With rev-vdW-DF2, we obtain for N out-diffusion at the Al-terminated (110) face of γ-TiAl (indices of the four-atom cell, 1.5 N atoms/nm², from its most stable site 2.15 to 5 Å deep to that up to 2.15 Å deep) (remark: not checked against measurements) an overall barrier (without zero-point energy) of 2.26 eV, a zero-point correction to the barrier of -0.03 eV and a rate prefactor (300 °C) of 8.5e+12 s⁻¹.
With RPBE on rescaled rev-vdW-DF2 geometries, we obtain for diffusion of subsurface O toward the Ru(10-11) surface (adsorbate density 4.5 O nm⁻² (3/cell), subsurface-to-surface path of the weakest-bound atom between its lowest-energy sites, initial depth up to 2.15 Å, remaining adsorbates on the surface) (remark: not checked against measurements) an overall barrier (without zero-point energy) of 0.29 eV.
Calculations on the ligand transfer F* + Ga(NMe2)3 → NMe2* + GaF(NMe2)2, which hands NMe2 to a top Zr atom (originally bonded to 6 F) on ZrF4 (β polymorph), (100) surface (1.54 nm² supercell) with r2SCAN+rVV10 (remark: this method missed its lab check on barriers; a lower path may exist; a more strongly bound state lies off this path) yield an overall barrier (largest rise from any state to a later one, desorption included) of 1.85 eV.
Calculations on boron ingress at the (100) face of rhodium (1.7 B/nm², most stable surface site → most stable subsurface site within the top 2.15 Å) with RPBE on rescaled rev-vdW-DF2 geometries (remark: not checked against measurements) yield an overall barrier (without zero-point energy) of 1.22 eV.